{"compound": "vacant O site with NH introduced, located close to where amorphous SiO2 meets amorphous InGaZnO4 in model 2", "system": "within non-crystalline InGaZnO4, 1.3 Å from interface no. 2", "method": "DFT (r2SCAN)", "remark": "one site in one model; the glass itself may hold the carrier; the passivant doesn't stay bonded at the defect; the defect moves or rebonds away from this site; includes a wider rearrangement of the stack; an unsure charge correction; the same calculation in HSE06 missed its lab check", "(+6/+5) charge transition level above the VBM of amorphous InGaZnO4 [eV]": 0.67, "(+5/0) charge transition level above the VBM of amorphous InGaZnO4 [eV]": 1.12}
{"compound": "C on O's site near the interface of amorphous HfO2 on amorphous InGaZnO4", "system": "6.1 Å into the amorphous InGaZnO4 from interface 1", "method": "hybrid DFT (HSE06)", "remark": "one site in one model; one charge is only metastable; the glass itself may hold the carrier; includes a wider rearrangement of the stack; an unsure charge correction; this method missed its lab check", "(+6/+4) charge transition level above the VBM of amorphous InGaZnO4 [eV]": 3.54}
{"compound": "substitutional nitrogen (N_O) near the interface in an amorphous Al2O3-on-InGaZnO4 stack, both layers amorphous", "system": "d = 2.6 Å from interface 2 into a-Al2O3, local coordination 2 × Al", "method": "TASK", "remark": "one site in one model; the same calculation in HSE06 missed its lab check", "(0/-1) charge transition level above the VBM of amorphous InGaZnO4 [eV]": 1.78}